When BaNi2Sb2 (I4/mmm) is calculated with r2SCAN+rVV10, the calculated E$_g$ is 0.00 eV.
When Ir$_3$NiSi$_2$ (P2$_1$/m) is calculated with r2SCAN, the calculated E$_g$ is 0.00 eV.
When IRhTe (C2/m) is calculated with G₀W₀@r2SCAN (with r2SCAN's spin-orbit coupling added), the calculated E$_g$^dir (G0W0+SOC) is 1.27 eV and the calculated direct QP gap minus fundamental QP gap (G_0W_0, SOC included) is 0.25 eV.
When B$_2$LuNi$_3$ (P6/mmm) is calculated with r2SCAN, the crystallographic density D$_x$ is 9.63 g/cm3, the cohesive energy (E$_{coh}$) is 5.61 eV atom⁻¹ and the D(E$_F$) is 0.62 per eV per atom.